First-principles data

We ran r2SCAN+rVV10 on monoclinic HfO₂, space group P21/c, with Y on 6.25% and Ta on 6.25% of cation sites (+2% biaxial strain relative to the polar phase's (001) plane, lowest-energy orientation for this phase, one Hf₂₈Y₂Ta₂O₆₄ SQS cell) and found that its mean BEC of Y is 3.96 e, its mean BEC of Hf is 5.15 e, its mean BEC of Ta is 6.20 e and its mean BEC of O is -2.57 e.
We ran r2SCAN+rVV10 on Hf₀.₅Zr₀.₅O₂:(Y,Ta) in the polar Pca2₁ phase, on 6.25% and 6.25% of cation sites respectively ((001) film, biaxial strain ε = +2%, one quasi-random cation arrangement in a Hf₁₄Zr₁₄Y₂Ta₂O₆₄ cell) and found that its mean BEC of Y is 4.00 e, its mean BEC of Hf is 5.25 e, its mean BEC of Zr is 5.33 e, its mean BEC of Ta is 6.21 e and its mean BEC of O is -2.63 e.
When HfO₂:Y (Pca2₁, 6.25% cation-site substitution, 1.56% of O sites vacant for charge balance) ((111) film, biaxial strain ε = -1%, one quasi-random cation arrangement in a Hf₃₀Y₂O₆₃ cell) is calculated with r2SCAN+rVV10, the mean BEC of Y is 3.97 e, the mean BEC of Hf is 5.17 e and the mean BEC of O is -2.59 e.
When polar orthorhombic (Pca21) Hf0.5Zr0.5O2 with Y on 6.25% of the cation sites and compensating vacancies on 1.56% of the O sites ((111) film at -3% biaxial strain, one quasi-random Hf15Zr15Y2O63 cell) is calculated with r2SCAN+rVV10, the mean BEC of Y is 4.00 e, the mean BEC of Hf is 5.21 e, the mean BEC of Zr is 5.30 e and the mean BEC of O is -2.63 e.
We ran r2SCAN+rVV10 on tetragonal (P42/nmc) Hf₀.₅Zr₀.₅O₂ co-doped with Y on 6.25% and Ge on 3.12% of the cation sites, with compensating vacancies on 1.56% of the O sites (zero external stress, random alloy modelled by one Zr₁₅Hf₁₄Y₂GeO₆₃ SQS) and found that its mean BEC of Y is 3.99 e, its mean BEC of Hf is 5.29 e, its mean BEC of Zr is 5.34 e, its mean BEC of Ge is 3.83 e and its mean BEC of O is -2.63 e.
When dual cation-doped m-HfO₂ (P21/c) with Y on 3.12% and Sc on 3.12% of cation sites and charge-compensating vacancies on 1.56% of O sites (zero external stress, random alloy modelled by one Hf₃₀YScO₆₃ SQS) is calculated with r2SCAN+rVV10, the mean BEC of Y is 3.94 e, the mean BEC of Hf is 5.11 e, the mean BEC of Sc is 3.76 e and the mean BEC of O is -2.55 e.